At the r²SCAN+rVV10 level, one H2 molecule in ZrSiO4 (amorphous) (at rest in the lowest-energy site of one cell, centered 2.55 Å from the nearest atom of the pristine glass, shortest contact H–O 2.43 Å) (remark: a learned potential made the glass) shows a harmonic vibrational frequency of the guest's highest mode with the glass atoms frozen of 4340 cm⁻¹, a 2nd highest harmonic frequency from the guest-only partial Hessian of 480 cm⁻¹, a 3rd highest harmonic frequency of the guest (host atoms fixed) of 440 cm⁻¹, an ω_harm of the guest (4th highest mode, fixed host) of 310 cm⁻¹, an ω_harm of the guest (5th highest mode, fixed host) of 270 cm⁻¹ and an ω_harm of the guest (6th highest mode, fixed host) of 200 cm⁻¹.
According to LAK on r²SCAN geometries, an O atom (bonded to 1 In and 3 Zn; 3.11 Å from the defect) at an O vacancy holding one H (charge +1; as H on metal; the missing O was bonded to 4 Zn; nearest metals Zn at 1.8 Å, Zn at 2.1 Å, Zn at 2.7 Å, Zn at 2.8 Å and Ga at 3.5 Å) in amorphous phase of In-Ga-Zn-O with 1:3:6 cation stoichiometry (remark: such values missed their lab check; a learned potential made the glass; the sign means little, as η is near 1) has a C_Q (e²qQ/h) of ¹⁷O of 1.45 MHz.
At the rev-vdW-DF2 level, the reaction AlH2(acac)* → AlH2* + acac* on Al/Cu-terminated θ-CuAl2(101) (acac: acetylacetonate) (remark: this method missed its lab check; DFT didn't follow the whole path) shows a barrier height from the adsorbed reactant to the transition state of 1.02 eV and a TS energy vs. gas-phase reactant of -0.53 eV.
At the DD-PBE0 on HSE06 geometries level, a pair made of a Sr atom occupying a Hf lattice site and a Zr atom occupying a Hf lattice site in monoclinic HfO2 [No. 14] (charge -1, spin 1/2, about C1 symmetry, nucleus: Hf with 7 O at 2.02 to 2.42 Å, 2.03 Å from the atom with the most spin) shows a spin density integrated over the atom's Voronoi cell of -0.015 electrons.
At the BEEF-vdW on rev-vdW-DF2 geometries level, an ordered monolayer of the phosphonic acid C8H19O3P (R-PO(OH)2 → RPO3* + H2, R = octyl) on pristine Rh(111) (coverage 4.02 molecules nm⁻², 1 per surface cell) (remark: not checked against measurements) shows a ΔE_rxn per molecule (vs uncoated surface + gas, negative if favourable) of -0.83 eV and a work function of the bare surface of 5.36 eV.
According to HSE06 at r²SCAN's lattice, a pair made of a C atom occupying a B lattice site and a missing B atom in zinc-blende BN (charge -2, Cs symmetry, atom: the defect's C, with 4 N as neighbours) has a highest local vibrational mode (LVM) frequency with only this atom allowed to move of 1059 cm⁻¹.
At the r²SCAN+rVV10 level, the reaction H(g) + SiH2Cl* → SiH2* + HCl(g) (abstraction by a radical) at a surface C atom on diamond (110) (H-terminated apart from the reacting site) (next to an H-covered C atom, in-plane cell area 1.07 nm²) (remark: not checked against measurements) shows an E_ads before reaction (negative = bound) of -0.11 eV, a reaction energy ΔE, separated reactants → separated products of -0.06 eV, an E_rxn with the gaseous product still adsorbed, relative to the separated reactants of -0.22 eV and an E_des of the gaseous product of 0.17 eV.
According to HSE06, a pair made of a F atom occupying an O lattice site and a missing O atom in α-quartz GeO2 [No. 152] (charge 0, spin 1/2, about C1 symmetry, nucleus: O with 2 Ge at 1.73 to 1.78 Å, 1.78 Å from the atom with the most spin, the higher in isotropic coupling's size of 2 such) (remark: this charge is never the stable one) has a p-orbital spin population in the atom's PAW sphere of 0.058 electrons.
According to HSE06 on r²SCAN geometries, an O atom (bonded to 4 In; to 4 In and 1 Ga without the defect; 2.60 Å from the defect) at an O vacancy with one H 4.1 Å away (charge -1; as H on metal; the missing O was bonded to 1 In and 2 Ga; the metals nearest to the vacant site are In at 1.6 Å, In at 1.6 Å, In at 2.9 Å, In at 3.2 Å and Ga at 3.5 Å) in a-InGaO (In:Ga = 2:1) (remark: such values missed their lab check; a learned potential made the glass; metals trap two of the electrons, and in HSE06 such forms are almost never as stable as charge +1) has a C_Q (e²qQ/h) of ¹⁷O of 2.21 MHz.
According to r2SCAN, a Ga atom (bonded to 4 O; to 5 O without the defect; 2.60 Å from the defect) at an O vacancy with one H 2.3 Å away (charge -1; as H on metal; the missing O was bonded to 1 In and 2 Ga; the metals nearest to the vacant site are Ga at 1.5 Å, Zn at 1.6 Å, Zn at 2.3 Å, Ga at 2.5 Å and Ga at 3.0 Å) in amorphous InGaZnO4 (remark: such values missed their lab check; a learned potential made the glass; metals trap two of the electrons, and in HSE06 such forms are almost never as stable as charge +1) has a ⁷¹Ga quadrupole coupling constant (C_Q) of 29.0 MHz and an asymmetry ηQ of the quadrupole coupling tensor of 0.36.
According to PBEsol, the band of the Si-O stretch of OH bonded to Si (mixed with the bend of OH bonded to Si; motion of the slab's own bonds; the lower in wavenumber of 2 such; 3 modes per cell) at the reacting site before the step O-H* + SiMe3(NMe2) → O-SiMe3* + HNMe2 on Si0.5Ge0.5(100), with OH on each dimer's Si and H on its Ge, on alternate sides of the row (1.2 nm² cell) (remark: one random arrangement of the alloy) has an ω_harm (intensity-weighted mean) of 782 cm⁻¹.
At the HSE06 on r²SCAN geometries level, Be-doped BP (F-43m, 3.12% of B sites substituted, 1.3×10²¹ cm⁻³) (neutral dopants on a regular lattice, r2SCAN cell of the dopant-free crystal, SOC off) (remark: not checked against measurements) shows a VBM shift upon doping, with host-core alignment of 0.198 eV, a remaining spectral weight at the top of the valence band of 94 %, a Be share of the VB edge of 2.9 %, a ΔE_CBM (doped minus undoped, host cores aligned) of 0.089 eV, a conduction-band-edge spectral weight after doping of 98 % and a Be contribution to the conduction band minimum of 0.8 %.
According to ωB97M-V without VV10//ωB97X-D3(BJ), gaseous Ta(CH2SiMe3)Cl4 (name: tetrachloro(trimethylsilylmethyl)tantalum) (remark: not checked against measurements) has a static isotropic electronic polarizability α_iso of 26.0 Å3.
At the RPBE at r²SCAN's lattice level, a pair made of a N atom occupying an O lattice site and a N atom occupying an O lattice site in cubic Sc2O3 (charge state +2, C2 symmetry) shows a nitrogen–nitrogen bond distance in the defect centre of 1.275 Å.
At the HSE06 level, interstitial H in amorphous In-Sn-O with an In/Sn atomic ratio of 9/1 (remark: a learned potential made the glass; not checked against measurements; the RPA puts such levels lower in energy) shows a SD over samples of ε(+1/-1) (most stable site for each charge, hydride only at q = -1) of 0.12 eV.
According to ωB97X-D3(BJ), gaseous Cr(CO)5(N2)⁻ (doublet, in loosely held pieces, anion of: pentacarbonyl(dinitrogen)chromium) has a shortest chromium–carbon distance of 1.813 Å and a shortest chromium–nitrogen distance of 4.404 Å.